CLu$_2$ in R$\bar{3}$m by PBEsol -> ρ 10.05 g/cm³, average nearest-neighbor distance ⟨d$_{NN}$⟩ 2.379 angstrom, unit cell dimension a 3.453 angstrom, unit cell dimension c 17.37 angstrom, average distance from the Lu site to its 3 nearest neighbors 2.379 angstrom
SSeSn in Pbcm by r2SCAN+D3(BJ) -> ρ 4.102 g/cm³, average nearest-neighbor distance ⟨d$_{NN}$⟩ 2.463 angstrom, unit cell dimension a 9.008 angstrom, b 6.311 angstrom, unit cell dimension c 6.543 angstrom
antiperovskite Ba$_3$OSn, -3% [001] uniaxial strain by r²SCAN -> ρ 5.649 g/cm³, average nearest-neighbor distance ⟨d$_{NN}$⟩ 2.926 angstrom, shortest Ba–X distance (X in the first shell) 2.650 angstrom, first-shell Ba bond distance (max.) 2.753 angstrom, mean ε$_{trans}$ 0.754 %
PbZn4S3Se2 in I-4m2 by PBEsol -> ρ 5.251 g/cm³, average nearest-neighbor distance ⟨d$_{NN}$⟩ 2.417 angstrom, unit cell dimension a 3.931 angstrom, unit cell dimension c 29.58 angstrom, average distance from the Pb site to its 4 nearest neighbors 2.899 angstrom
BCo$_6$Pb$_2$ in P$\bar{6}$2m by PBEsol -> ρ 11.07 g/cm³, average nearest-neighbor distance ⟨d$_{NN}$⟩ 2.261 angstrom, unit cell dimension a 6.697 angstrom, unit cell dimension c 3.009 angstrom, average distance from the Pb site to its 11 nearest neighbors 2.762 angstrom
AlGaNi$_3$Ti in Pmm2 by PBEsol -> ρ 7.267 g/cm³, average nearest-neighbor distance ⟨d$_{NN}$⟩ 2.489 angstrom, unit cell dimension a 2.753 angstrom, b 2.926 angstrom, unit cell dimension c 9.097 angstrom, average distance from the Ti site to its 12 nearest neighbors 2.683 angstrom
CdMg$_2$S$_2$Se in R3m by PBEsol -> ρ 3.451 g/cm³, average nearest-neighbor distance ⟨d$_{NN}$⟩ 2.492 angstrom, unit cell dimension a 4.104 angstrom, unit cell dimension c 30.10 angstrom, average distance from the Mg site to its 4 nearest neighbors 2.485 angstrom
Fe$_5$Pb in P4/mmm by r²SCAN -> ρ 9.384 g/cm³, average nearest-neighbor distance ⟨d$_{NN}$⟩ 2.568 angstrom, unit cell dimension a 3.083 angstrom, unit cell dimension c 9.058 angstrom, average distance from the Pb site to its 8 nearest neighbors 2.958 angstrom